formula	space group	method	result
LiCaSi2	Pnma, No. 62	DFT (r2SCAN)	absorption cross section per unit volume of a small sphere in water from 400 to 700 nm 11 μm²/μm³; absorption cross section per unit volume of a small sphere in water from 700 to 1350 nm 8.2 μm²/μm³
WBe22	Fd-3m, No. 227	DFT (r2SCAN)	real permittivity ε′ at 633 nm 3.4; imaginary part of the dielectric function at 633 nm 31
CuZnTe2	R3m, No. 160	r²SCAN+rVV10	Bader partial charge averaged over Cu sites 0.23 e; Bader partial charge averaged over Zn sites 0.54 e; Bader partial charge averaged over Te sites -0.39 e
KAg3Br6	Cmmm, No. 65	r²SCAN+rVV10	absorptive part of the interband relative permittivity at 0.5 eV 23; absorptive part of the interband relative permittivity at 0.75 eV 5.2; absorptive part of the interband relative permittivity at 1 eV 6.5; absorptive part of the interband relative permittivity at 1.25 eV 3.2; absorptive part of the interband relative permittivity at 1.5 eV 2.9; absorptive part of the interband relative permittivity at 2 eV 2.2